Calculated properties

Task: estimate the LC-ωPBE-D3(BJ)/SMD//B3LYP-D4 result for silicon cluster SiH2(SiH3)-H: Si-H cleavage by aqueous HF with H3O⁺ (explicit solvation by 3 extra waters, 1 molar etchant in preassociated form, direct channel, not via an adduct) (remark: this method missed its lab check).
Answer: ΔG(separated reactants → reactant complex) at 25 °C 30.2 kJ mol⁻¹, ΔG‡ vs. separated reactants (Si–F formation, Si–H cleavage, 3 H transfers, 25 °C) 101.3 kJ mol⁻¹ and free energy of the product complex with respect to the isolated reactants at 25 °C -37.5 kJ mol⁻¹

Task: estimate the LC-ωPBE-D3(BJ)/SMD//B3LYP-D4 result for the aqueous cleavage of the Si-H bond of Si(GeH3)3-H (a cluster model of SiGe) by NH2O⁻ (3 further explicit waters, etchant at 1 mol/L, associative path) (remark: this method missed its lab check).
Answer: ΔG(separated reactants → reactant complex) at 25 °C 28.1 kJ mol⁻¹, ΔGIM relative to the sum of the isolated reactants (adduct intermediate, T = 25 °C) 16.4 kJ mol⁻¹, Gibbs free energy of TS2 (Si–H bond cleavage with H transfer) relative to the separated reactants at 25 °C 77.4 kJ mol⁻¹ and free energy of the product complex with respect to the isolated reactants at 25 °C -24.5 kJ mol⁻¹

Task: estimate the r2SCAN-D4/SMD//B3LYP-D4 result for water-induced Zn–S bond scission in aqueous Zn(OH)(H2O)2-SH (a molecular model of ZnS) (3 extra explicit H2O, pure water, hydrolysis reaction) (remark: this method missed its lab check; includes the metal's uptake of water; the metal may hold too few waters).
Answer: ΔG(separated reactants → reactant complex) at 25 °C -20.0 kJ mol⁻¹, Gibbs energy of activation Δ‡G at 25 °C referenced to the separated reactants (Zn–O bond making, Zn–S bond breaking) 43.6 kJ mol⁻¹ and free energy of the product complex with respect to the isolated reactants at 25 °C 38.3 kJ mol⁻¹

Task: estimate the DLPNO-CCSD(T)/CBS//B3LYP-D4 plus ωB97M-V/SMD solvation result for the aqueous cleavage of the Si-C bond of SiF3-CH2Cl (a cluster model of a low-k film, as made or after a plasma) by HF (3 additional explicit water molecules, 1 M etchant, associative mechanism) (remark: this method missed its lab check).
Answer: ΔG(separated reactants → reactant complex) at 25 °C 31.4 kJ mol⁻¹, Gibbs energy of the first transition state relative to the separated reactants (Si-F forms, Si-O forms and H transfer, 25 °C) 64.8 kJ/mol, ΔGIM relative to the sum of the isolated reactants (adduct intermediate, T = 25 °C) 35.8 kJ mol⁻¹, relative free energy of TS2 at 25 °C (Si-C cleavage and H transfer, separated reactants taken as zero) 139.9 kJ mol⁻¹ and free energy of the product complex with respect to the isolated reactants at 25 °C -87.0 kJ mol⁻¹

Q: What does r2SCAN-D4/SMD//B3LYP-D4 give for the aqueous cleavage of the Al-P bond of AlCl2(H2O)-PH2 (a cluster model of AlP) by HBr (3 further explicit waters, etchant at 1 mol/L, its parts already together, a path on which the metal first binds the new group) (remark: this method missed its lab check; includes the metal's uptake of water; the metal may hold too few waters)?
A: The ΔG(separated reactants → reactant complex) at 25 °C is 4.2 kJ mol⁻¹, the ΔG(TS1) vs. separated reactants (H transfer, 25 °C) is 14.7 kJ mol⁻¹, the relative Gibbs free energy of INT1 vs. separated reactants (bond intact, no new non-water group on the metal, 25 °C) is -86.4 kJ mol⁻¹, the free energy of the second transition state (formation of the Al–Br bond) relative to the isolated reactants at 25 °C is -39.7 kJ mol⁻¹, the relative Gibbs energy ΔG of INT2 (bond uncleaved, incoming non-water group bound to the metal, 25 °C, separated reactants as zero) is -56.0 kJ mol⁻¹ and the free energy of the third transition state (Al-P bond breaking) with respect to the isolated reactants at 25 °C is -50.0 kJ mol⁻¹.

Task: estimate the ωB97M-V/SMD//B3LYP-D4 result for the aqueous SiF3-CH2Si(OH)3 + OH⁻ reaction (Si-C bond broken, SiC or SiCO cluster model) (3 additional explicit water molecules, 1 M etchant, associative mechanism) (remark: this method missed its lab check).
Answer: ΔG(separated reactants → reactant complex) at 25 °C -13.2 kJ mol⁻¹, Gibbs energy of the first transition state relative to the separated reactants (2 Si-O bonds form and H transfer, 25 °C) 36.4 kJ/mol, ΔGIM relative to the sum of the isolated reactants (adduct intermediate, T = 25 °C) -21.5 kJ mol⁻¹, relative free energy of TS2 at 25 °C (Si-C cleavage and H transfer, separated reactants taken as zero) 74.6 kJ mol⁻¹ and free energy of the product complex with respect to the isolated reactants at 25 °C -157.6 kJ mol⁻¹

Q: What does ωB97M-V/SMD//B3LYP-D4 give for the wet-etch step in which HF in water breaks the Si-O bond of the SiO2 cluster model Si(OH)3-OSi(OH)2F (3 additional explicit water molecules, 1 M etchant, associative mechanism) (remark: this method missed its lab check)?
A: The ΔG(separated reactants → reactant complex) at 25 °C is 12.3 kJ mol⁻¹, the free energy of TS1 with respect to the isolated reactants at 25 °C (Si–F formation with 2 H transfers) is 46.6 kJ mol⁻¹, the Gibbs free energy at 25 °C of adduct intermediate Int1 referenced to the infinitely separated reactants is 30.5 kJ mol⁻¹, the G_rel of the 2nd TS (H transfer, 25 °C, reference: reactants at infinite separation) is 34.0 kJ mol⁻¹, the relative Gibbs energy of the adduct INT2 (25 °C, separated reactants as zero) is 33.0 kJ mol⁻¹ and the free energy of the third transition state (Si-O bond breaking) with respect to the isolated reactants at 25 °C is 34.0 kJ mol⁻¹.

Task: estimate the LC-ωPBE-D3(BJ)/SMD//B3LYP-D4 result for the wet-etch step in which HF in water breaks the Si-O bond of the SiO2 cluster model SiF3-OSiH3 (4 additional explicit water molecules, 1 M etchant, associative mechanism) (remark: this method missed its lab check).
Answer: ΔG(separated reactants → reactant complex) at 25 °C 26.3 kJ mol⁻¹, Gibbs free energy at 25 °C of adduct intermediate Int1 referenced to the infinitely separated reactants -1.4 kJ mol⁻¹, free energy of the second transition state (formation of the Si–O bond) relative to the isolated reactants at 25 °C 16.6 kJ mol⁻¹, relative Gibbs energy of the adduct INT2 (25 °C, separated reactants as zero) 8.5 kJ mol⁻¹, free energy of adduct intermediate IM3 with respect to the isolated reactants at 25 °C -4.1 kJ mol⁻¹ and free energy of the Si–O bond-breaking transition state TS4 relative to the isolated reactants at 25 °C 23.7 kJ mol⁻¹

Q: What does PBE0-D3(BJ)/SMD//B3LYP-D4 give for the aqueous cleavage of the Ga-O bond of GaCl2(H2O)-OGa(OH)2(H2O) (a cluster model of Ga2O3) by OH⁻ (3 further explicit waters, etchant at 1 mol/L, hydrolysis) (remark: this method missed its lab check; includes the metal's uptake of water; the metal may hold too few waters; forms with a further bridge, which can be much lower, were left out)?
A: The ΔG(separated reactants → reactant complex) at 25 °C is -64.4 kJ mol⁻¹, the ΔGTS relative to the free reactants for Ga–O bond scission at 25 °C is -32.2 kJ mol⁻¹ and the free energy of the product complex with respect to the isolated reactants at 25 °C is -56.5 kJ mol⁻¹.

Q: What does PBE0-D3(BJ)/SMD//B3LYP-D4 give for Sc–N bond cleavage in ScF2(H2O)-NHSc(OH)2(H2O) (a cluster model of ScN) by OH⁻ in aqueous solution (3 extra explicit H2O, [etchant] = 1 M, hydrolysis pathway) (remark: this method missed its lab check; includes the metal's uptake of water; the metal may hold too few waters; forms with a further bridge, which can be much lower, were left out)?
A: The ΔG(separated reactants → reactant complex) at 25 °C is -83.8 kJ mol⁻¹, the relative free energy of the transition state with respect to the separated reactants, Sc-N scission and H transfer at 25 °C is -34.4 kJ mol⁻¹ and the free energy of the product complex with respect to the isolated reactants at 25 °C is -139.0 kJ mol⁻¹.

Task: estimate the PBE0-D3(BJ)/SMD//B3LYP-D4 result for the aqueous cleavage of the Si-C bond of SiF3-C≡CH (a cluster model of a low-k film, as made or after a plasma) by OH⁻ (3 additional explicit water molecules, 1 M etchant, associative mechanism) (remark: this method missed its lab check).
Answer: ΔG(separated reactants → reactant complex) at 25 °C 28.9 kJ mol⁻¹, Gibbs free energy at 25 °C of adduct intermediate Int1 referenced to the infinitely separated reactants -81.2 kJ mol⁻¹, Gibbs energy of the second transition state relative to the separated reactants (Si-C breaks, 25 °C) 2.9 kJ/mol, Gibbs free energy of the second intermediate (bond cleaved, new group on the central atom) relative to the separated reactants at 25 °C -15.0 kJ mol⁻¹ and free energy of the product complex with respect to the isolated reactants at 25 °C -128.8 kJ mol⁻¹

Q: What does LC-ωPBE-D3(BJ)/SMD//B3LYP-D4 give for the aqueous cleavage of the Si-O bond of Si(OH)2-O in the ring Si(OH)2O(SiH2O)3 (a cluster model of SiO2) by two HF (3 extra explicit H2O, [preassociated etchant] = 1 M, associative mechanism) (remark: this method missed its lab check)?
A: The ΔG(separated reactants → reactant complex) at 25 °C is 28.3 kJ mol⁻¹, the activation free energy from the separated reactants to the first transition state (Si–F bond formation) at 25 °C is 56.9 kJ mol⁻¹, the Gibbs free energy at 25 °C of adduct intermediate Int1 referenced to the infinitely separated reactants is 49.7 kJ mol⁻¹, the relative Gibbs energy of the adduct INT2 (25 °C, separated reactants as zero) is 22.3 kJ mol⁻¹, the Gibbs free energy of the third transition state (Si–O cleavage with 4 H transfers) relative to the separated reactants at 25 °C is 51.8 kJ mol⁻¹ and the free energy of the product complex with respect to the isolated reactants at 25 °C is 17.1 kJ mol⁻¹.

Q: What does LC-ωPBE-D3(BJ)/SMD//B3LYP-D4 give for the aqueous cleavage of the Si-Si bond of SiH(OSiH3)2-SiH3 (a cluster model of silicon's native oxide) by HF2⁻ with NH4⁺ (3 extra explicit H2O, [preassociated etchant] = 1 M, associative mechanism) (remark: this method missed its lab check)?
A: The ΔG(separated reactants → reactant complex) at 25 °C is 34.7 kJ mol⁻¹, the free energy of TS1 with respect to the isolated reactants at 25 °C (Si–F formation with 2 H transfers) is 54.7 kJ mol⁻¹, the ΔGIM relative to the sum of the isolated reactants (adduct intermediate, T = 25 °C) is 36.0 kJ mol⁻¹, the Gibbs free energy change from the separate reactants to transition state 2 (Si–Si bond rupture with 2 H transfers) at 25 °C is 87.8 kJ mol⁻¹ and the free energy of the product complex with respect to the isolated reactants at 25 °C is -100.4 kJ mol⁻¹.

Task: estimate the LC-ωPBE-D3(BJ)/SMD//B3LYP-D4 result for Ge–O bond cleavage in Ge(OH)3-OSiH3 (a cluster model of SiGe oxide) by HF in aqueous solution (2 additional explicit water molecules, 1 M etchant, associative mechanism) (remark: this method missed its lab check).
Answer: ΔG(separated reactants → reactant complex) at 25 °C 27.3 kJ mol⁻¹, ΔG at 25 °C from the separated reactants to the first transition state (Ge–F bond formation with hydrogen transfer) 41.1 kJ mol⁻¹, Gibbs free energy at 25 °C of adduct intermediate Int1 referenced to the infinitely separated reactants 34.4 kJ mol⁻¹, relative Gibbs energy of the adduct INT2 (25 °C, separated reactants as zero) 28.4 kJ mol⁻¹, free energy of the third transition state (Ge-O bond breaking) with respect to the isolated reactants at 25 °C 34.8 kJ mol⁻¹ and free energy of the product complex with respect to the isolated reactants at 25 °C 28.7 kJ mol⁻¹

Q: What does LC-ωPBE-D3(BJ)/SMD//B3LYP-D4 give for water-induced Ti–N bond breaking at an oxidized titanium nitride surface under aqueous conditions (cluster model: TiF3-NH2) (3 extra explicit H2O, pure water, hydrolysis reaction) (remark: this method missed its lab check; includes the metal's uptake of water; the metal may hold too few waters)?
A: The ΔG(separated reactants → reactant complex) at 25 °C is -102.7 kJ mol⁻¹, the ΔGTS relative to the free reactants for Ti–N bond scission at 25 °C is -52.9 kJ mol⁻¹ and the free energy of the product complex with respect to the isolated reactants at 25 °C is -107.2 kJ mol⁻¹.

Q: What does r2SCAN-D4/SMD//B3LYP-D4 give for Al–N bond cleavage in Al(OH)2(H2O)-NH2 (a cluster model of AlN) by OH⁻ in aqueous solution (3 extra explicit H2O, [etchant] = 1 M, hydrolysis pathway) (remark: this method missed its lab check; includes the metal's uptake of water; the metal may hold too few waters)?
A: The ΔG(separated reactants → reactant complex) at 25 °C is -19.9 kJ mol⁻¹, the ΔGTS relative to the free reactants for Al–N bond scission at 25 °C is -12.5 kJ mol⁻¹ and the free energy of the product complex with respect to the isolated reactants at 25 °C is -30.8 kJ mol⁻¹.

Q: What does ωB97M-V/C-PCM//B3LYP-D4 give for the cleavage of the Nb–O bond by aqueous F⁻ in the NbO(OH)2-ONbO(OH)2 cluster model of Nb2O5 (3 additional explicit water molecules, 1 M etchant, pathway in which the metal first binds the incoming group) (remark: this method missed its lab check; includes the metal's uptake of water; the metal may hold too few waters; forms with a further bridge, which can be much lower, were left out)?
A: The ΔG(separated reactants → reactant complex) at 25 °C is -59.6 kJ mol⁻¹, the activation free energy from the separated reactants to the first transition state (Nb–F bond formation) at 25 °C is -49.6 kJ mol⁻¹, the ΔG of the intermediate vs. separated reactants (bond intact, new ligand other than H2O on the metal, 25 °C) is -104.8 kJ mol⁻¹ and the free energy of the product complex with respect to the isolated reactants at 25 °C is -65.5 kJ mol⁻¹.

Q: What does ωB97M-V/C-PCM//B3LYP-D4 give for the cleavage of the Si–O bond by aqueous F⁻ in the Si(OH)2F-OSiH3 cluster model of SiO2 (4 additional explicit water molecules, 1 M etchant, associative mechanism) (remark: this method missed its lab check)?
A: The ΔG(separated reactants → reactant complex) at 25 °C is -4.0 kJ mol⁻¹, the activation free energy from the separated reactants to the first transition state (Si–F bond formation) at 25 °C is 15.4 kJ mol⁻¹, the ΔGIM relative to the sum of the isolated reactants (adduct intermediate, T = 25 °C) is -7.3 kJ mol⁻¹, the G_rel(TS2) at 25 °C (Si–O bond rupture, isolated reactants = 0) is 50.9 kJ mol⁻¹ and the free energy of the product complex with respect to the isolated reactants at 25 °C is 18.9 kJ mol⁻¹.

Q: What does r2SCAN-D4/SMD//B3LYP-D4 give for the aqueous reaction Si(OH)3-NH2 + HF2⁻ (Si–N scission, SiN_x cluster model) (1 M etchant, no further explicit water, associative path) (remark: this method missed its lab check; with so few waters the separated reactants lie too high, so the etchant seems too reactive)?
A: The ΔG(separated reactants → reactant complex) at 25 °C is -9.8 kJ mol⁻¹, the activation free energy from the separated reactants to the first transition state (Si–F bond formation) at 25 °C is 34.2 kJ mol⁻¹, the Gibbs free energy at 25 °C of adduct intermediate Int1 referenced to the infinitely separated reactants is 8.8 kJ mol⁻¹, the G_rel of the 2nd TS (H transfer, 25 °C, reference: reactants at infinite separation) is 47.5 kJ mol⁻¹, the relative Gibbs energy of the adduct INT2 (25 °C, separated reactants as zero) is -21.3 kJ mol⁻¹ and the free energy of the third transition state (Si-N bond breaking) with respect to the isolated reactants at 25 °C is -11.3 kJ mol⁻¹.

Q: What does r2SCAN-D4/SMD//B3LYP-D4 give for Ge-O bond scission in GeF3-OSi(OH)3 (Ge silicate cluster model) by H2O2 in water without O-O bond cleavage (3 additional explicit water molecules, 1 M etchant, associative mechanism) (remark: this method missed its lab check)?
A: The ΔG(separated reactants → reactant complex) at 25 °C is 10.2 kJ mol⁻¹, the Gibbs free energy at 25 °C of adduct intermediate Int1 referenced to the infinitely separated reactants is -32.2 kJ mol⁻¹, the free energy of the second transition state (formation of the Ge–O bond) relative to the isolated reactants at 25 °C is -17.2 kJ mol⁻¹, the relative Gibbs energy of the adduct INT2 (25 °C, separated reactants as zero) is -48.3 kJ mol⁻¹, the G(TS3, 2 H transfers) − ΣG(isolated reactants) at 25 °C is -30.9 kJ mol⁻¹ and the free energy of adduct intermediate IM3 with respect to the isolated reactants at 25 °C is -36.7 kJ mol⁻¹.

Q: What does PBE0-D3(BJ)/SMD//B3LYP-D4 give for HF-induced splitting of WO2(OH)-OWO2OH (WO3 model cluster) at its W–O bond with H3O⁺ as co-reactant under aqueous conditions (microsolvated by 3 additional H2O, c(preassociated etchant) = 1 mol/L, entering ligand first adds to the metal center) (remark: this method missed its lab check; includes the metal's uptake of water; the metal may hold too few waters; forms with a further bridge, which can be much lower, were left out)?
A: The ΔG(separated reactants → reactant complex) at 25 °C is -3.3 kJ mol⁻¹, the ΔG at 25 °C from the separated reactants to the first transition state (W–F bond formation with hydrogen transfer) is 11.3 kJ mol⁻¹, the ΔG of the intermediate vs. separated reactants (bond intact, new ligand other than H2O on the metal, 25 °C) is -34.1 kJ mol⁻¹ and the free energy of the product complex with respect to the isolated reactants at 25 °C is -12.8 kJ mol⁻¹.

Task: estimate the ωB97M-V/C-PCM//B3LYP-D4 result for the aqueous cleavage of the Hf-N bond of HfF3-NHHf(OH)3 (a cluster model of the oxidised surface of a nitride of Hf) by HF (3 further explicit waters, etchant at 1 mol/L, a path on which the metal first binds the new group) (remark: this method missed its lab check; includes the metal's uptake of water; the metal may hold too few waters; forms with a further bridge, which can be much lower, were left out).
Answer: ΔG(separated reactants → reactant complex) at 25 °C -203.3 kJ mol⁻¹, activation free energy from the separated reactants to the first transition state (Hf–F bond formation) at 25 °C -176.4 kJ mol⁻¹, ΔG of the intermediate vs. separated reactants (bond intact, new ligand other than H2O on the metal, 25 °C) -288.1 kJ mol⁻¹, G_rel(TS2) at 25 °C (Hf–N bond rupture, isolated reactants = 0) -206.6 kJ mol⁻¹ and free energy of the product complex with respect to the isolated reactants at 25 °C -320.2 kJ mol⁻¹

Task: estimate the ωB97M-V/SMD//B3LYP-D4 result for the aqueous cleavage of the Si-H bond of SiH(SiH3)(OH)-H (a cluster model of silicon) by water (3 further explicit waters, in pure water, associative path) (remark: this method missed its lab check).
Answer: ΔG(separated reactants → reactant complex) at 25 °C 16.7 kJ mol⁻¹, ΔGIM relative to the sum of the isolated reactants (adduct intermediate, T = 25 °C) 94.7 kJ mol⁻¹, Gibbs free energy of TS2 (Si–H bond cleavage with H transfer) relative to the separated reactants at 25 °C 105.5 kJ mol⁻¹ and free energy of the product complex with respect to the isolated reactants at 25 °C -71.0 kJ mol⁻¹

Task: estimate the ωB97M-V/C-PCM//B3LYP-D4 result for the aqueous cleavage of the Si-O bond of Si(OH)2F-OH by OH⁻ (3 further explicit waters, etchant at 1 mol/L, associative path) (remark: this method missed its lab check).
Answer: ΔG(separated reactants → reactant complex) at 25 °C -31.1 kJ mol⁻¹, activation free energy from the separated reactants to the first transition state (Si–O bond formation) at 25 °C 15.3 kJ mol⁻¹, ΔGIM relative to the sum of the isolated reactants (adduct intermediate, T = 25 °C) -25.7 kJ mol⁻¹, relative Gibbs energy of TS2 at 25 °C (Si-O cleavage and 2 H transfers, separated reactants set to zero) 17.5 kJ mol⁻¹ and free energy of the product complex with respect to the isolated reactants at 25 °C -30.8 kJ mol⁻¹

Q: What does r2SCAN-D4/SMD//B3LYP-D4 give for aqueous Ge–O cleavage of GeH3-OH by the HF/H3O⁺ pair (3 extra explicit H2O, [preassociated etchant] = 1 M, associative mechanism) (remark: this method missed its lab check)?
A: The ΔG(separated reactants → reactant complex) at 25 °C is 17.0 kJ mol⁻¹.

Q: What does PBE0-D3(BJ)/SMD//B3LYP-D4 give for the aqueous cleavage of the Si-C bond of Si(OH)3-CH2F (a cluster model of a low-k film, as made or after a plasma) by water (associative reaction in pure water with 3 more waters included explicitly) (remark: this method missed its lab check)?
A: The ΔG(separated reactants → reactant complex) at 25 °C is 4.8 kJ mol⁻¹, the ΔGIM relative to the sum of the isolated reactants (adduct intermediate, T = 25 °C) is 81.0 kJ mol⁻¹, the G(TS2) − ΣG(isolated reactants) for Si–C breaking with 2 H transfers at 25 °C is 175.5 kJ mol⁻¹ and the free energy of the product complex with respect to the isolated reactants at 25 °C is -92.9 kJ mol⁻¹.

Task: estimate the ωB97M-V/SMD//B3LYP-D4 result for cleavage of Mo-O in MoO2(OH)-OMoO2OH by HOOC-COOH in water, MoO2(OH)-OMoO2OH being a cluster model of MoO3 (3 additional explicit water molecules, 1 M etchant, pathway in which the metal first binds the incoming group) (remark: this method missed its lab check; includes the metal's uptake of water; the metal may hold too few waters; forms with a further bridge, which can be much lower, were left out).
Answer: ΔG(separated reactants → reactant complex) at 25 °C 11.5 kJ mol⁻¹, activation free energy from the separated reactants to the first transition state (Mo–O bond formation) at 25 °C 25.9 kJ mol⁻¹, relative Gibbs energy of intermediate 1 (bond intact, new group other than H2O on the metal center, 25 °C, separated reactants = 0) -14.0 kJ mol⁻¹, relative Gibbs energy ΔG of INT2 (bond uncleaved, incoming non-water group bound to the metal, 25 °C, separated reactants as zero) -29.0 kJ mol⁻¹, free energy of the third transition state (Mo-O bond breaking) with respect to the isolated reactants at 25 °C 2.9 kJ mol⁻¹ and free energy of the product complex with respect to the isolated reactants at 25 °C -9.0 kJ mol⁻¹

Q: What does PBE0-D3(BJ)/SMD//B3LYP-D4 give for the aqueous cleavage of the Si-O bond of SiF3-OAl(OH)3⁻ (a cluster model of a silicate of Al) by water (helped by H3PO4) (3 additional explicit water molecules, 1 M etchant, associative mechanism) (remark: this method missed its lab check; includes the metal's uptake of water; the metal may hold too few waters; forms with a further bridge, which can be much lower, were left out)?
A: The ΔG(separated reactants → reactant complex) at 25 °C is -11.2 kJ mol⁻¹, the ΔG at 25 °C from the separated reactants to the first transition state (Si–O bond formation with hydrogen transfer) is 30.9 kJ mol⁻¹, the Gibbs free energy at 25 °C of adduct intermediate Int1 referenced to the infinitely separated reactants is 6.7 kJ mol⁻¹, the Gibbs energy ΔG at 25 °C of transition state 2 (2 hydrogen transfers) referenced to infinitely separated reactants is 9.0 kJ mol⁻¹, the relative Gibbs energy of the adduct INT2 (25 °C, separated reactants as zero) is -7.9 kJ mol⁻¹ and the Gibbs energy of the third activated complex (Si-O bond forming) minus the summed Gibbs energies of the individual reactants at 25 °C is 26.3 kJ mol⁻¹.

Task: estimate the PBE0-D3(BJ)/SMD//B3LYP-D4 result for the splitting of the silicon–bromine bond of Si(SiH3)3–Br (a cluster mimicking silicon etched with a halogen) by HF2⁻ in water (microsolvated with 1 extra H2O, 1 mol·L⁻¹ etchant, associative (via adduct)) (remark: this method missed its lab check; with so few waters the separated reactants lie too high, so the etchant seems too reactive).
Answer: ΔG(separated reactants → reactant complex) at 25 °C 36.3 kJ mol⁻¹, ΔGIM relative to the sum of the isolated reactants (adduct intermediate, T = 25 °C) 0.3 kJ mol⁻¹ and free energy of the product complex with respect to the isolated reactants at 25 °C -21.6 kJ mol⁻¹

Task: estimate the PBE0-D3(BJ)/SMD//B3LYP-D4 result for the aqueous cleavage of the Si-N bond of Si(NH2)3-NH2 (a cluster model of silicon nitride) by HF2⁻ (no further explicit waters, etchant at 1 mol/L, associative path) (remark: this method missed its lab check; with so few waters the separated reactants lie too high, so the etchant seems too reactive).
Answer: ΔG(separated reactants → reactant complex) at 25 °C 20.9 kJ mol⁻¹, activation free energy from the separated reactants to the first transition state (Si–F bond formation) at 25 °C 72.7 kJ mol⁻¹, Gibbs free energy at 25 °C of adduct intermediate Int1 referenced to the infinitely separated reactants 9.5 kJ mol⁻¹, relative Gibbs energy of the adduct INT2 (25 °C, separated reactants as zero) 10.1 kJ mol⁻¹, G_rel(TS2) at 25 °C (Si–N bond rupture, isolated reactants = 0) 35.1 kJ mol⁻¹ and free energy of the product complex with respect to the isolated reactants at 25 °C -28.2 kJ mol⁻¹

Task: estimate the PBE0-D3(BJ)/SMD//B3LYP-D4 result for wet H3PO4 etching of the Si–O bond in Si(CH3)2–O of the cyclic organosilicate low-k model Si(CH3)2O(SiH2O), aqueous (3 additional explicit water molecules, 1 M etchant, associative mechanism) (remark: this method missed its lab check).
Answer: ΔG(separated reactants → reactant complex) at 25 °C 21.0 kJ mol⁻¹, activation free energy from the separated reactants to the first transition state (Si–O bond formation) at 25 °C 31.5 kJ mol⁻¹, Gibbs free energy at 25 °C of adduct intermediate Int1 referenced to the infinitely separated reactants 26.9 kJ mol⁻¹, relative Gibbs energy of the adduct INT2 (25 °C, separated reactants as zero) 46.7 kJ mol⁻¹, free energy of the third transition state (Si-O bond breaking) with respect to the isolated reactants at 25 °C 51.5 kJ mol⁻¹ and free energy of the product complex with respect to the isolated reactants at 25 °C -89.3 kJ mol⁻¹

Q: What does ωB97M-V/SMD//B3LYP-D4 give for OH⁻-induced Si–Si cleavage of Si(SiH3)F2-SiH3 in water (cluster model for Si) (2 additional explicit water molecules, 1 M etchant, associative mechanism) (remark: this method missed its lab check)?
A: The ΔG(separated reactants → reactant complex) at 25 °C is 35.2 kJ mol⁻¹, the Gibbs free energy at 25 °C of adduct intermediate Int1 referenced to the infinitely separated reactants is -69.4 kJ mol⁻¹, the ΔG(TS2, Si–Si cleavage) vs. separated reactants at 25 °C is -29.2 kJ mol⁻¹, the Gibbs free energy of the second intermediate (bond cleaved, new group on the central atom) relative to the separated reactants at 25 °C is -38.8 kJ mol⁻¹, the relative Gibbs energy of the third transition state (hydrogen transfer, 25 °C, separated reactants = 0) is -37.4 kJ mol⁻¹ and the free energy of the product complex with respect to the isolated reactants at 25 °C is -183.8 kJ mol⁻¹.